Simulation summary

Formula & Case & Functional & Remark & Energy to desorb the etch product [eV] \\
\hline
am-HfO2 with 6.7 F per nm² of surface & reaction HfCl* + 3 F* → Hf vacancy + HfF3Cl(g) at a top Hf atom (originally bonded to 5 F and 1 O), 1.19 nm² cell & RPBE//r2SCAN+rVV10 & not checked against measurements; one patch of a glass that a learned potential made; the surface is metastable, as it has a lower form & 1.26 \\
fluorinated beta-Ga2O3(010), 11.6 F/nm² & reaction Ga* + 3 F* → Ga vacancy + GaF3(g) at a top Ga atom (originally bonded to 3 F and 2 O), 1.37 nm² cell & ωB97M-V//r2SCAN+rVV10 & not checked against measurements; the surface is metastable, as it has a lower form & 4.90 \\
β-ZrF4(100) plus one ZrF4 formula unit & reaction Zr(NMe2)2* + 2 F* → ZrF2(NMe2)2(g) at the added Zr atom (originally bonded to 6 F), 1.54 nm² cell & rev-vdW-DF2//r2SCAN+rVV10 & not checked against measurements; a state may be metastable & 1.84 \\
MgCl2(10-14) surface & reaction Mg(N2H4)* + 2 Cl* → Mg vacancy + MgCl2(N2H4)(g) at a top Mg atom (originally bonded to 5 Cl), 1.56 nm² cell & r2SCAN+rVV10 & not checked against measurements & 3.19 \\
ZnF2(110) surface & reaction ZnCl2* → Zn vacancy + ZnCl2(g) at a top Zn atom (originally bonded to 5 F), 1.65 nm² cell & HSE06-D3(BJ)//r2SCAN+rVV10 & not checked against measurements; a state may be metastable & 2.82 \\
SrF2(111) surface & reaction Sr(CH3)* + F* → Sr vacancy + SrF(CH3)(g) at a top Sr atom (originally bonded to 7 F), 1.29 nm² cell & ωB97M-V//r2SCAN+rVV10 & not checked against measurements & 6.46 \\
clean (-111) facet of m-ZrO2 & reaction Zr(HCOO)4* + 4 H* (on O) → Zr vacancy holding 4 H + Zr(HCOO)4(g) at a top Zr atom (originally bonded to 6 O), 1.33 nm² cell & r2SCAN+rVV10 & not checked against measurements; a state may be metastable & 5.89 \\
fluorinated wurtzite ZnO(10-10), with 11.9 F per nm² & reaction Zn(Me2amd)2* → Zn vacancy + Zn(Me2amd)2(g) (Me2amd = N,N'-dimethylacetamidinate) at a top Zn atom (originally bonded to 4 F and 1 O), 1.34 nm² cell & rev-vdW-DF2//r2SCAN+rVV10 & not checked against measurements; the surface is metastable, as it has a lower form & 2.97 \\
surface site with coordination number 5 on α-AlF3(01-12) & reaction Al(CO)2* + 3 F* → Al vacancy + AlF3(CO)2(g) at a top Al atom (originally bonded to 5 F), 1.92 nm² cell & r2SCAN+rVV10 & not checked against measurements; a state may be metastable & 3.85 \\
GaF3(01-12) with one added GaF3 unit & reaction GaCl* + 2 F* → GaF2Cl(g) at the added Ga atom (originally bonded to 6 F), 2.01 nm² cell & rev-vdW-DF2//r2SCAN+rVV10 & not checked against measurements & 2.09 \\
clean MgO(100) & reaction Mg(Me2amd)2* + 2 H* (on O) → Mg vacancy holding 2 H + Mg(Me2amd)2(g) (Me2amd = N,N'-dimethylacetamidinate) at a top Mg atom (originally bonded to 5 O), 1.41 nm² cell & RPBE//r2SCAN+rVV10 & not checked against measurements; a state may be metastable & 0.38 \\
amorphous HfF4 & reaction HfH2* + 2 F* → Hf vacancy + HfH2F2(g) at a top Hf atom (originally bonded to 6 F), 1.39 nm² cell & ωB97M-V//r2SCAN+rVV10 & not checked against measurements; one site of one small amorphous model & 3.15 \\
SnF4(001) surface & reaction Sn(CH3)* + 3 F* → Sn vacancy + SnF3(CH3)(g) at a top Sn atom (originally bonded to 6 F), 1.65 nm² cell & r2SCAN+rVV10 & not checked against measurements & 4.70 \\
F-covered monoclinic ZrO2(-111), 18.0 F atoms/nm² & reaction Zr(HCOO)* + 3 F* → Zr vacancy + ZrF3(HCOO)(g) at a top Zr atom (originally bonded to already come out onto the surface, 6.4 Å from its site, and has 6 F), in a rebuilt form of the surface, 1.33 nm² cell & HSE06-D3(BJ)//r2SCAN+rVV10 & not checked against measurements; includes a rearrangement of the surface; the surface has many rebuilt forms, and lower ones may exist; the surface is metastable, as it has a lower form & 3.04 \\
fluorinated (111)-oriented slab of bixbyite In2O3 with 3.4 × 10¹⁴ fluorine atoms per cm² & reaction In(NMe2)3* → In vacancy + In(NMe2)3(g) at a top In atom (originally bonded to 3 O and 3 F), 1.78 nm² cell & r2SCAN+rVV10 & not checked against measurements; a state may be metastable & 5.03 \\
ZrF4 (β polymorph), (100) surface & reaction Zr(hfac)4* → Zr vacancy + Zr(hfac)4(g) at a top Zr atom (originally bonded to 6 F), 1.54 nm² cell & HSE06-D3(BJ)//r2SCAN+rVV10 & not checked against measurements; a state may be metastable; crowded by its periodic images & 1.33 \\
clean α-Al2O3(0001) surface & reaction Al(OCH3)3* + 3 H* (on O) → Al vacancy holding 3 H + Al(OCH3)3(g) at a top Al atom (originally bonded to 3 O), 1.37 nm² cell & RPBE//r2SCAN+rVV10 & not checked against measurements & 4.31 \\
CoCl2(10-14) & reaction Co(TMEDA)* + 2 Cl* → Co vacancy + CoCl2(TMEDA)(g) (TMEDA = tetramethylethylenediamine) at a top Co atom (originally bonded to 5 Cl), 1.49 nm² cell & rev-vdW-DF2//r2SCAN+rVV10 & not checked against measurements & 1.45 \\
InF3(01-12) surface & reaction In* + 3 F* → In vacancy + InF3(g) at a top In atom (originally bonded to 6 F), 1.17 nm² cell & RPBE//r2SCAN+rVV10 & not checked against measurements & 3.33 \\
clean Y2O3(111) surface of the bixbyite phase & reaction YCl3(TMEDA)* + 3 H* (on O) → Y vacancy holding 3 H + YCl3(TMEDA)(g) (TMEDA = tetramethylethylenediamine) at a top Y atom (originally bonded to 5 O), 1.94 nm² cell & RPBE//r2SCAN+rVV10 & not checked against measurements; a state may be metastable & 2.27 \\
Mo(110) with a single adatom & reaction Mo(CO)6* → Mo(CO)6(g) at the added Mo atom (originally bonded to 4 Mo), 1.75 nm² cell & RPBE//r2SCAN+rVV10 & not checked against measurements; a state may be metastable & 2.34 \\
fluorinated (110) face of rutile-phase SnO2 carrying 9.3 fluorine atoms per square nanometer & reaction SnCl* + 3 F* → Sn vacancy + SnF3Cl(g) at a top Sn atom (originally bonded to 5 O and 1 F), 1.29 nm² cell & RPBE//r2SCAN+rVV10 & not checked against measurements; sensitive to the slab's thickness & 2.36 \\
δ-ZnCl2(100) & reaction Zn(HCOO)2* → Zn vacancy + Zn(HCOO)2(g) at a top Zn atom (originally bonded to 4 Cl), 1.82 nm² cell & r2SCAN+rVV10 & not checked against measurements & 2.98 \\
clean CuO(111) & reaction Cu(hfac)2* + 2 H* (on O) → Cu vacancy holding 2 H + Cu(hfac)2(g) at a top Cu atom (originally bonded to 3 O), 1.39 nm² cell & r2SCAN+rVV10 & not checked against measurements; a state may be metastable; another spin state is close in energy; crowded by its periodic images; r2SCAN+rVV10 distorts this crystal's cell & 2.86 \\